DFT results

Zn3Ta2O8 (C2/c, monoclinic)
functional: HSE06
magnetic moment per atom: 0.00 μ_B/atom

Co3InSn2 (P6/mmm)
functional: PBEsol
modulus of rigidity (G): 66 GPa
E-modulus: 171 GPa